First-principles data

| crystal | space group | case | method | remark | magnetic moment [Bohr magnetons per atom] | expt. |
|---|---|---|---|---|---|---|
| FeCo7 | P4/mmm, No. 123 | - | DFT (PBEsol) | - | 1.73 | - |
| Cr2Rh2O7 | Fd-3m, No. 227 | - | DFT (r2SCAN) | - | 0.36 | - |
| CrMnO4 | Cmmm, No. 65 | -1.5% uniaxial deformation along [100] | DFT (PBE) | - | 0.15 | unstrained Mn0.5Cr0.5O2 (alloy, orthorhombically distorted rutile, CaCl2 type, Pnnm): saturation moment per atom = 0.107 μB |
| SmLaRh2Pt2 | Imm2, No. 44 | biaxially strained by +3% in the (001) plane, cell otherwise fixed | DFT (r2SCAN) | doubtful: the cells may be in different spin or electronic states, so their differences needn't come from the stated change | 0.95 | - |
| TaNbCo4 | P-3m1, No. 164 | - | DFT (PBE) | - | 0.32 | - |
| BiFeO3 | P4mm | at 2 GPa | DFT (r2SCAN) | - | 0.00 | BiFeO3 (perovskite): saturation moment per atom = 0.01 μB (in a saturating field, 5 K, weak ferromagnetism of canted antiferromagnet, epitaxial film, SQUID magnetometry) |
| Fe3PtNi2 | C2/m, No. 12 | +2% (001) biaxial strain | DFT (PBE) | - | 1.63 | - |
| SrMnPb2 | I4/mmm, No. 139 | - | PW91 | not the ground state | 0.93 | - |